Calculations on Hf₂IrCu [P4/mmm] with r²SCAN yield a magnitude of e²qQ/h at the Cu site of 13.8 MHz and a highest ν_NQR(Cu) of 6.91 MHz. Calculations on L21 ScNi₂Ga with r²SCAN yield an optical absorption per unit volume of a small spherical particle in water between 400 and 700 nm of 20 μm²/μm³ and an optical absorption per unit volume of a small spherical particle in water between 700 and 1350 nm of 7.1 μm²/μm³. With r²SCAN, we obtain for AgScO2 [P63/mmc] a principal EFG component V_zz at the Ag site of -19.3 ×10²¹ V/m², a silver electric field gradient (EFG) asymmetry parameter of 0.00, a principal EFG component V_zz at the Sc site of 3.74 ×10²¹ V/m², a scandium electric field gradient (EFG) asymmetry parameter of 0.00, a magnitude of e²qQ/h at the Sc site of 19.9 MHz and a highest ν_NQR(Sc) of 4.26 MHz. With r²SCAN, we obtain for NiInGe [F-43m] a V/N of 17 Å³ per atom.